{"compound": "monoclinic Ag2Au3Sn", "space_group": "C2", "method": "DFT (r2SCAN)", "mean nearest-neighbour (NN) distance of silver for a coordination number of 12 [Å]": 2.962, "mean nearest-neighbour (NN) distance of gold for a coordination number of 12 [Å]": 2.963}
{"compound": "rhombohedral SbSe2", "space_group": "R-3m", "system": "2D sheet, layer number N = 1", "method": "rVV10", "cleaving energy [J m⁻²]": 0.44}
{"compound": "Sc6GaN7", "space_group": "C2/m", "method": "hybrid DFT (HSE06)", "computed widest DOS gap near the Fermi level E_F [eV]": 1.260, "computed occupied-unoccupied gap [eV]": 1.260}
{"compound": "rhombohedral Ta5W2", "space_group": "R-3m", "system": "neutral tungsten vacancy (VW), cell size N_atoms = 28", "method": "hybrid DFT (HSE06)", "density of states N(E) averaged over approximately E_F ± 0.4 eV [states/eV per atom]": 0.765}
{"compound": "Al5GaSe6", "space_group": "Cm", "method": "r2SCAN+D3(BJ)", "E_f [eV per atom]": -0.79}
{"compound": "CuAlTiS4", "space_group": "Imma", "method": "DFT (r2SCAN)", "unit-cell parameter a [Å]": 6.977, "b-axis length [Å]": 7.046, "c [Å]": 10.06}
{"compound": "Cd2HgS2Se", "space_group": "Imm2", "system": "(010) surface, 4.2 Å film", "method": "hybrid DFT (HSE06)", "specific surface energy [J m⁻²]": 0.23}
{"compound": "monoclinic Mg2RhAl4Ge2", "space_group": "C2/m", "system": "neutral rhodium antisite on the germanium site (RhGe), cell size N_atoms = 36", "method": "mBEEF", "density of states N(E) averaged over approximately E_F ± 0.4 eV [states/eV per atom]": 0.219}
{"compound": "(100)-oriented monoclinic ordered Sn0.5Ge0.5 surface", "space_group": "P21", "system": "12.6-Å-thick slab passivated with hydrogen", "method": "hybrid DFT (HSE06)", "computed E_g^dir [eV]": 1.085, "surface energy referenced to the bulk and molecular H2 [J m⁻²]": 0.439}
{"compound": "monoclinic calcium molybdate", "space_group": "C2/m", "method": "hybrid DFT (HSE06)", "unit-cell parameter a [Å]": 11.00, "b-axis length [Å]": 10.11, "c [Å]": 7.473, "angle between the a and c axes of the conventional cell [deg]": 103.0}
{"compound": "FeAs4", "space_group": "C2/m", "method": "hybrid DFT (HSE06)", "computed widest DOS gap near the Fermi level E_F [eV]": 0.702, "computed occupied-unoccupied gap [eV]": 0.702}
{"compound": "(110)-oriented orthorhombic Zr3AlN surface", "space_group": "Cmcm", "system": "film 6.4 angstroms in thickness", "method": "hybrid DFT (HSE06)", "remark": "doubtful: it includes the strain energy of another functional's geometry", "specific surface energy [J m⁻²]": 2.20}
{"compound": "Au7Zn", "space_group": "Fm-3m", "method": "hybrid DFT (HSE06)", "density of states N(E) averaged over approximately E_F ± 0.4 eV [states/eV per atom]": 0.258}
{"compound": "(001)-oriented monoclinic Zr2TiN2 surface", "space_group": "C2/m", "system": "film 11.3 angstroms in thickness", "method": "DFT (PBEsol)", "density of states N(E) averaged over approximately E_F ± 0.2 eV [states/eV per atom]": 0.569}
{"compound": "rhombohedral Sr2PtNiO6", "space_group": "R-3", "system": "substitutional palladium on the nickel site (PdNi), sublattice concentration 1/4", "method": "DFT (r2SCAN)", "remark": "doubtful", "substitutional energy [eV]": 0.90}
{"compound": "triclinic In3GaAl2AsSb5", "space_group": "P1", "method": "DFT (PBEsol)", "remark": "doubtful: the gap is so narrow that the bands may be inverted", "conduction-band effective mass [m_0]": 0.02}
{"compound": "monoclinic Rh3PtGa2", "space_group": "P2/m", "system": "neutral interstitial oxygen atom (O_i), cell size N_atoms = 24", "method": "DFT (r2SCAN)", "density of states N(E) averaged over approximately E_F ± 0.4 eV [states/eV per atom]": 0.644}
{"compound": "Ba2SrMg", "space_group": "P4/mmm", "system": "(110) surface, 9.2 Å film", "method": "DFT (PBEsol)", "remark": "doubtful", "density of states N(E) averaged over approximately E_F ± 0.2 eV [states/eV per atom]": 1.580}
{"compound": "(100)-oriented tetragonal YTiIr2Al surface", "space_group": "I-4m2", "system": "film 4.0 angstroms in thickness", "method": "DFT (r2SCAN)", "workfunction [eV]": 3.82}
{"compound": "Ba2NiGe", "space_group": "R3m", "system": "neutral Ni vacancy, 28-atom cell, from the pure elements", "method": "DFT (PBEsol)", "E_f [eV]": 0.72}
{"compound": "tetragonal Rh2NiInC", "space_group": "P4/mmm", "system": "neutral nickel vacancy (VNi), 30-atom supercell, elemental reference states", "method": "hybrid DFT (HSE06)", "remark": "doubtful: it includes the strain energy of another functional's geometry", "E_f [eV]": 0.66}
{"compound": "cubic CoPtZn2", "space_group": "Fm-3m", "method": "DFT (PBEsol)", "elastic tensor component C44 [GPa]": 108.6, "Poisson's ratio (Voigt–Reuss–Hill average)": 0.352, "isotropic aggregate V_P [km s⁻¹]": 4.716, "polycrystalline transverse sound velocity [km s⁻¹]": 2.256, "Debye temperature from elastic wave velocities [K]": 323.9}
{"compound": "monoclinic PdTe5", "space_group": "P2/m", "system": "substitutional indium on the palladium site (InPd), sublattice concentration 1/4", "method": "DFT (r2SCAN)", "unit-cell parameter a [Å]": 5.287, "b-axis length [Å]": 4.192, "c [Å]": 8.250, "mean distance between the dopant and its 6 nearest neighbours [Å]": 2.994, "lattice volume change on a per-atom basis [%]": 2.856}
{"compound": "(0001)-oriented rhombohedral Ca2Mg4Zn surface", "space_group": "R-3m", "system": "film 7.4 angstroms in thickness", "method": "HSEsol", "remark": "doubtful", "workfunction [eV]": 3.67}
{"compound": "tetragonal Ba2Sr2Pd", "space_group": "P4/mmm", "method": "DFT (r2SCAN)", "density of states N(E) averaged over approximately E_F ± 0.4 eV [states/eV per atom]": 0.780}
{"compound": "Sr8Ag", "space_group": "I4/mmm", "system": "(001) surface, 6.6 Å film", "method": "DFT (PBEsol)", "remark": "doubtful: the k-mesh, or the interpolation on it, may be too coarse", "workfunction [eV]": 2.60}
{"compound": "tetragonal CaLa4Te5", "space_group": "I4/m", "system": "substitutional phosphorus on the tellurium site (PTe) (next to 1 Ca and 5 La), sublattice concentration 1/15", "method": "hybrid DFT (HSE06)", "density of states N(E) averaged over approximately E_F ± 0.4 eV [states/eV per atom]": 0.426}
{"compound": "(11-20)-oriented rhombohedral La2ZnVO6 surface", "space_group": "R-3", "system": "film 5.6 angstroms in thickness", "method": "hybrid DFT (HSE06)", "ionization energy [eV]": 5.24}
{"compound": "(100)-oriented tetragonal cesium uranate surface", "space_group": "I4/mmm", "system": "film 4.4 angstroms in thickness", "method": "PBEsol+U", "computed E_g^dir [eV]": 2.536}
{"compound": "orthorhombic Pd2Cu7Sn3", "space_group": "Imm2", "method": "BEEF-vdW", "remark": "doubtful: it includes the strain energy of another functional's geometry", "E_f [eV per atom]": -0.08}
{"compound": "cubic CsRbNbVN4", "space_group": "F-43m", "method": "DFT (r2SCAN)", "remark": "doubtful: the cell and its end members may not have kept one structure", "mixing enthalpy with respect to F-43m CsRbV2N4 and F-43m CsRbNb2N4 [meV per atom]": 5.334}
{"compound": "V7Rh", "space_group": "I4/mmm", "system": "Zr substituting for V (next to 1 Rh and 13 V), 1 in 28", "method": "MS1", "remark": "doubtful: it includes the strain energy of another functional's geometry", "substitutional energy [eV]": 1.51}